- AuBi, thin film exposing the (001) face, ca. 12 Å thick, outermost gold exchanged for silver: DFT (PBEsol) work function 4.41 eV
- monoclinic LaTaO4 (space group P21/c): HSE06 hybrid DFT formation energy -3.36 eV per atom
- AuGa4La2Rh3 (space group P-4m2), V_Rh^{0} center (4-fold site), 30 atoms per supercell, pure elements as reference: r2SCAN meta-GGA formation energy 1.11 eV
- H2S2Sr (space group P-3m1), nanosheet, 1-layer: HSE06+D3 height between the outermost atoms 5.391 Å, lattice constant a 4.656 Å
- HfNb2Si2Zr (space group I4mm), (1 0 0) slab, film 5.7 angstroms in thickness: rev-vdW-DF2 (remark: doubtful: it includes the strain energy of another functional's geometry) surface energy 2.56 J/m²
- CaMg8Rh4 (space group C2/m), neutral B interstitial, 26-atom cell: DFT (PBEsol) density of states within about 0.4 eV of the Fermi level 0.460 states/eV per atom
- Zr2TiZn3, (101) film, about 12 Å thick ({310} on the underlying cubic axes), with Cd for the outermost Zn: DFT (PBEsol) (remark: doubtful: the cells may be in different spin or electronic states, so their differences needn't come from the stated change) density of states within about 0.2 eV of the Fermi level 0.772 states/eV per atom
- Ge6S3Se2Te (space group Cm), Se_Ge^{0} center (next to 4 S, 1 Se and 1 Te), 36 atoms per supercell, pure elements as reference: HSE06 hybrid DFT (remark: doubtful: it includes the strain energy of another functional's geometry) formation energy 1.21 eV
- In2PAs (space group Pca21), (100) surface, 3.6 Å film: DFT (PBEsol) electron affinity 3.72 eV
- Al5As3In2P4 (space group R3m), P_As^{0} center (site 1 of 3), 42 atoms/cell: DFT-LDA theoretical widest gap near the Fermi level 0.724 eV, theoretical gap between filled and empty levels 0.724 eV
- ordered NbW0.5Mo1.5 (space group Cmmm), Nb_W^{0} center, 36 atoms/cell: OFR2 density of states within about 0.4 eV of the Fermi level 0.561 states/eV per atom
- CoNiCuAl3 (space group P4mm), Au substituting for Ni, 1 in 4: PBEsol+DMFT largest lasting moment of a d shell in the paramagnet 0.327 μB, largest instantaneous moment of a d shell 1.359 μB
- La4CoBi2 (space group I4/mmm): PBEsol+DMFT largest lasting moment of a d shell in the paramagnet 0.038 μB, largest instantaneous moment of a d shell 1.389 μB, mass enhancement of the quasiparticles 1.028
- HfSSe3Sn (space group Pm), nanosheet, 1-layer: HSE06+D3(BJ) theoretical band gap 0.55 eV
- pyrite-type O2Sn, Mg_Sn center, 1 of 16 replaced: r2SCAN meta-GGA (remark: doubtful) substitution energy 2.03 eV
- Ba2Pd4Sb3Sn (space group C222), Pt_Pd center (site 2 of 3), 1 of 12 replaced: r2SCAN meta-GGA density of states within about 0.4 eV of the Fermi level 0.495 states/eV per atom
- AlZnZr2 (space group I4/mmm), (1 0 0) slab, film 4.3 angstroms in thickness: HSE06 hybrid DFT work function 3.54 eV
- Al8Cr (space group I4/mmm), H_i^{0} center, 27 atoms/cell: DFT-LDA density of states within about 0.4 eV of the Fermi level 0.517 states/eV per atom, spin polarisation near the Fermi level -3.67 %, net spin moment of the cell 7.768 μB, largest spin moment on one atom 2.278 μB
- Ir2PdY4 (space group R-3m), Lu_Y center (7-fold site), 1 of 16 replaced: r²SCAN+SOC density of states within about 0.4 eV of the Fermi level 0.484 states/eV per atom
- AgAl3Ni2 (space group P3m1), (11-20) slab, film 5.6 angstroms in thickness: r2SCAN meta-GGA surface energy 1.44 J/m²
- double perovskite Ba2MoO6Y, (1 1 0) slab, film 11.8 angstroms in thickness: HSE06 hybrid DFT theoretical band gap 0.00 eV
- BiCa2Sb (space group R3m): HSE06 hybrid DFT density of states within about 0.4 eV of the Fermi level 0.083 states/eV per atom
- B4CrW3 (space group Imm2), (1 0 0) slab, film 7.7 angstroms in thickness: DFT (PBEsol) surface energy 4.07 J/m²
- Co2NiPd2Si10 (space group Immm): PET-OMat-S (machine-learned potential) volume 14.1 Å³ per atom